Simulation summary

We ran r2SCAN+U on rhombohedral Be4MnO5 (R3m) and found that its mean atomic volume is 7.8 Å³ per atom.
When tetragonal Ca2C (P42/mnm) is calculated with r2SCAN, the mean atomic volume is 23.9 Å³ per atom.
When tetragonal Fe2GaO4 (P41) is calculated with r2SCAN+U, the mean atomic volume is 10.6 Å³ per atom.
When tetragonal Cr2MnGe (P-42m) is calculated with r2SCAN, the mean atomic volume is 14.9 Å³ per atom.
We ran r2SCAN on monoclinic LiAl(SeO4)2 (C2) and found that its mean atomic volume is 14.7 Å³ per atom.
We ran r2SCAN+rVV10 on AuRhGe2S6 (Pc) and found that its mean atomic volume is 20.9 Å³ per atom.
We ran r2SCAN+rVV10 on trigonal Hf2PNSe (P-3m1) and found that its mean atomic volume is 18.4 Å³ per atom.
When rhombohedral K4CaAl2H12 (R-3m) is calculated with r2SCAN, the mean atomic volume is 13.5 Å³ per atom.
When hexagonal ZrFe5Ge (P63/mmc) is calculated with r2SCAN, the mean atomic volume is 13.8 Å³ per atom.
When VPd6Sn (P4/mmm) is calculated with r2SCAN, the mean atomic volume is 15.3 Å³ per atom.
We ran r2SCAN+U on monoclinic Ga3TiO6 (P21/m) and found that its mean atomic volume is 10.9 Å³ per atom.
We ran r2SCAN on monoclinic Tb2Mo3Si4 (P21/c) and found that its mean atomic volume is 16.8 Å³ per atom.